Calculated properties

DFT-r2SCAN gives SrMnRuAs2 (space group I-4m2) an average volume of strontium atoms by Bader partitioning of 19.0 Å³, an average volume of manganese atoms by Bader partitioning of 12.3 Å³, an average volume of ruthenium atoms by Bader partitioning of 19.6 Å³ and an average volume of arsenic atoms by Bader partitioning of 24.6 Å³.

r²SCAN+rVV10 gives CsKIn2I8 (space group R-3) an average volume of cesium atoms by Bader partitioning of 44.4 Å³, an average volume of potassium atoms by Bader partitioning of 23.1 Å³, an average volume of indium atoms by Bader partitioning of 21.7 Å³ and an average volume of iodine atoms by Bader partitioning of 55.2 Å³.